First-principles data

Calculations on Co(0001)/TiO<sub>2</sub>(001) (brookite type) with r2SCAN+rVV10 with HSE06 band edges yield an electron barrier of 0.63 eV. With r2SCAN+rVV10, we obtain for a hexagonal Ti<sub>2</sub>AlC(0001)/tetragonal ZnP<sub>2</sub>(001) stack (remark: this method failed a lab check: work of separation) a work of separation of 2.57 J/m². With r2SCAN, we obtain for Si→Sb substitution at the Er<sub>3</sub>Si<sub>5</sub>(11-21)/Si(001) junction interface (at a coverage of 1.69 × 10¹⁴ atoms cm⁻²) (remark: a nearly equal site gives another shift; the reference site may not be converged; a lone dopant may differ; an idealized interface; this method failed its lab check) a segregation energy (from the interior of Si) of -1.44 eV, a segregation energy (from the interior of Er3Si5) of -0.40 eV and a partition energy (inside Er3Si5 less inside Si) of -1.04 eV. Calculations on a cubic CdSe(110)/antifluorite K<sub>2</sub>S(110) stack with r2SCAN+rVV10 yield a work of separation of 0.63 J/m², a shortest distance across of 2.52 Å and an interface dipole of 2.09 eV. Calculations on amorphous Hf0.9Al0.1O1.95 on 4H-SiC with dielectric-dependent PBE0 (remark: a learned potential made the glass) yield a calculated insulator gap of 6.068 eV. Calculations on a monoclinic ZrTe<sub>3</sub>(001)/rhombohedral KDyS<sub>2</sub>(10-14) stack with r2SCAN+rVV10 (remark: this method failed a lab check: work of separation) yield a work of separation of 0.38 J/m². Calculations on a cubic TiRu(110)/cubic Ge(100) stack with r2SCAN+rVV10 (remark: this method failed a lab check: work of separation) yield a work of separation of 2.88 J/m². Calculations on a tetragonal BPO<sub>4</sub>(100)/tetragonal Ga<sub>2</sub>AsP(112) [zincblende (110)] stack with r2SCAN+rVV10 yield a work of separation of 0.14 J/m², a shortest distance across of 3.08 Å and an interface dipole of -0.11 eV.